Calculated properties

Compound; Symmetry; System; Theory; Remark; Result
MgYScPt2; I-4m2; +1.5% biaxial strain in the (001) plane, other dimensions held; r2SCAN; -; "density of states within about 0.2 eV of the Fermi level 0.693 states/eV per atom; energy relative to the unstrained cell 5.832 meV/atom; mean in-plane stress, positive in tension 2.883 GPa"
Ti2SnN; R-3m; -; r2SCAN; -; "density of states within about 0.2 eV of the Fermi level 0.687 states/eV per atom; mean Fermi velocity 3.988 10⁵ m/s"
SrLaPt2Zn2; P-3m1; -; revTPSS; doubtful; density of states within about 0.2 eV of the Fermi level 0.562 states/eV per atom
CdI2-type TiTe2; -; +1% uniaxial strain along [1-100]; LDA; -; "density of states within about 0.2 eV of the Fermi level 0.517 states/eV per atom; mean Fermi velocity 3.863 10⁵ m/s; energy relative to the unstrained cell 0.620 meV/atom; uniaxial stress, positive in tension 0.770 GPa"
TiCuIn; P63/mmc; -; HSE06; -; "density of states within about 0.2 eV of the Fermi level 0.514 states/eV per atom; shear modulus (Hill average) 58.93 GPa; Young's modulus (Hill average) 150.7 GPa; Poisson's ratio (Hill average) 0.279; longitudinal speed of sound in a polycrystal 5.054 km/s; transverse speed of sound in a polycrystal 2.800 km/s"
V5Mo3; P4/mmm; on the lattice of Ta5Mo3; r2SCAN; -; density of states within about 0.2 eV of the Fermi level 1.396 states/eV per atom
NbGa; Cmcm; -; HSE06; -; "density of states within about 0.2 eV of the Fermi level 0.192 states/eV per atom; mean Fermi velocity 5.006 10⁵ m/s"
CaAgSn3; I4mm; -; HSE06; -; "density of states within about 0.2 eV of the Fermi level 0.317 states/eV per atom; elastic constant C11 51.18 GPa; elastic constant C12 59.58 GPa; elastic constant C13 39.81 GPa; elastic constant C33 74.64 GPa; elastic constant C44 3.21 GPa"
ZrVGe; P4/nmm; -; PBEsol; -; "density of states within about 0.2 eV of the Fermi level 0.460 states/eV per atom; shear modulus (Hill average) 74.73 GPa; Young's modulus (Hill average) 194.2 GPa; elastic constant C11 209.9 GPa; elastic constant C12 175.9 GPa; elastic constant C13 91.60 GPa"
Pt2Au; I4/mmm; -; r2SCAN; -; "density of states within about 0.2 eV of the Fermi level 1.181 states/eV per atom; mean Fermi velocity 3.756 10⁵ m/s"
Ga2AlPSb2; P3m1; -0.75% uniaxial strain along [1-100]; PBEsol; -; "density of states within about 0.2 eV of the Fermi level 0.045 states/eV per atom; energy relative to the unstrained cell 0.371 meV/atom; uniaxial stress, positive in tension -0.624 GPa"
NiAs-type ScTe; P63/mmc; -; r2SCAN; -; density of states within about 0.2 eV of the Fermi level 0.771 states/eV per atom
Ba2MgIn3; Cm; +1.5% biaxial strain in the (001) plane, other dimensions held; r2SCAN; -; "density of states within about 0.2 eV of the Fermi level 0.492 states/eV per atom; energy relative to the unstrained cell 3.643 meV/atom; mean in-plane stress, positive in tension 1.118 GPa"
A7 Sb; -; +1% biaxial strain in the (11-20) plane; PBEsol; doubtful: the k-mesh, or the interpolation on it, may be too coarse; density of states within about 0.2 eV of the Fermi level 0.072 states/eV per atom
Ti3Ru2Ga; P4/mmm; on the lattice of Ti3Fe2Ga; vdW-DF-cx; -; density of states within about 0.2 eV of the Fermi level 0.427 states/eV per atom
NbV5Sn2; P-4m2; -; optB88-vdW; -; density of states within about 0.2 eV of the Fermi level 1.375 states/eV per atom